Computed values

We ran HISS on the (101) surface of HfPdZn4 [P4/mmm] (11.5 Å film) and found that its calculated band gap is 0.0 eV. We ran TASK on an isolated sheet of tetragonal calcium hydride iodide [No. 129] (1-layer-thick film) and found that its electron affinity is 1.7 eV. We ran GGA-PBEsol on NbCo5 [C2/c] and found that its density of states within about 0.4 eV of the Fermi level is 1.237 states/eV per atom, its spin polarisation near the Fermi level is -33.95 % and its largest spin moment on one atom is 1.138 μB. We ran r²SCAN on Zr substituting for Hf (14-fold site) in monoclinic Hf₄O [No. 15] (1 out of 24) and found that its density of states within about 0.4 eV of the Fermi level is 0.533 states/eV per atom.